Simulation summary

Formula & Case & Method & Remark & Result \\
\hline
C diffusion along the coincidence interface of Cu(111) with C-terminated 3C-SiC(-1-1-1) & 13:9 supercell match, relative rotation 13.9°, with the strain (-1.4% and -1.4%) applied to SiC & GGA-PBEsol & the same calculation in r2SCAN missed its lab check; an idealized interface & diffusion barrier of interstitial C along [-101] 1.15 eV; diffusion barrier of interstitial C along [1-21] 1.15 eV \\
C transport along the Σ11 (113)/[1-10] symmetric tilt grain boundary in face-centred cubic Ag & - & RPBE & the same calculation in r2SCAN missed its lab check & diffusion barrier of interstitial C along [1-10] 0.60 eV; diffusion barrier of interstitial C along [33-2] 0.78 eV \\